First-principles data

crystal & case & functional & remark & result \\
\hline
F-terminated Si(100)-(2×1), one F per dimer atom & etch step (*Ge)SiF3 + *Ge-F → *Ge + *Ge + SiF4(g) (SiF4 leaving, with a neighbour's F; once the site has reacted with 2 F2; Ge in place of three of the site's Si neighbours), in-plane supercell area: 1.18 nm2 & transition-state theory on r2SCAN+rVV10 & this method missed its lab check on barriers & log10 of the rate constant of the barrier-crossing step at 25 °C, with k in s⁻¹ 3.1; log10 of the rate constant of the barrier-crossing step at 250 °C, with k in s⁻¹ 7.4; log10 of the rate constant of the barrier-crossing step at 600 °C, with k in s⁻¹ 9.6 \\
2×1-reconstructed Si(001) with rebonded SB steps, otherwise H-terminated & reaction SiHCl3(g) → SiHCl2* + Cl* (dissociative adsorption) at two neighbouring rebonded atoms at a step's foot (bare Ge and bare Ge), 4.73 nm² simulation cell & transition-state theory on r2SCAN+rVV10 & this method missed its lab check on barriers & base-10 logarithm of the rate constant (s⁻¹) at 800 °C, with the adsorbed state as the initial state 10.7; base-10 logarithm of the rate constant (s⁻¹) at 1000 °C, with the adsorbed state as the initial state 10.9 \\